Au₃CuEu₂Ge₄ (space group C222); PET-OMat-S (machine-learned potential); enthalpy of formation -0.51 eV per atom
PbZrBaO₅ (space group C2/c); DFT (r2SCAN); enthalpy of formation -2.56 eV per atom
PtMoTi₂ (space group P4/mmm); WC; electronic DOS in a window of about ±0.2 eV centered on the Fermi energy 0.713 states/eV per atom
Al₂In₂PSb₃ (space group P4̄m2); DFT-LDA (remark: doubtful: it includes the strain energy of another functional's geometry); enthalpy of formation -0.13 eV per atom
Al₄NiRu₃ (space group Cmmm); r2SCAN-L; electronic DOS in a window of about ±0.2 eV centered on the Fermi energy 0.516 states/eV per atom
C₁₈H₁₈Cl₂N₂O₂ (space group P1̄); HSE06+D3(BJ) (remark: doubtful); me* 3.34 m_e
La₂GeI₂ (space group R3̄m), at 6 GPa; hybrid DFT (HSE06); theoretical bandgap 0.38 eV
PdO2F2 (space group P-1), +0.8% biaxial strain in the (100) plane; r2SCAN+D3(BJ); maximum distance from O to its first-shell neighbors 1.292 Å; relative change in the (100) interplanar spacing -0.946 %
Mo₂CdMgO₈ (space group P2); HSE06@PBE; theoretical bandgap 4.18 eV
IrAlO4 (space group Pmmm), Pmmm order with 50% unlike pairs; DFT (PBEsol); mean atomic volume 9.8 Å3/atom
CuAg₇ (space group P4/mmm); hybrid DFT (HSE06) (remark: doubtful: it includes the strain energy of another functional's geometry); enthalpy of formation 0.02 eV per atom
Bi2O2Te (space group I4/mmm), +2.4% biaxial strain in the (100) plane; SCAN+rVV10; electronic DOS in a window of about ±0.2 eV centered on the Fermi energy 0.057 states/eV per atom; E_strained − E_unstrained 8.295 meV per atom; ⟨σ∥⟩ (tension positive) 2.880 GPa
Zn₂PbMg₂Te₅ (space group R3m); DFT (PBEsol); mean atomic volume 33.1 Å3/atom
NiCo₂Ti₃Si₃ (space group Cm), +0.75% biaxial strain in the (001) plane; optPBE-vdW; theoretical bandgap 0.00 eV
Pb₃STe₂ (space group P3m1); PBEsol+D3(BJ); theoretical bandgap 0.66 eV
FeRh₄La₂As₃ (space group P4̄m2); DFT (r2SCAN); enthalpy of formation -0.95 eV per atom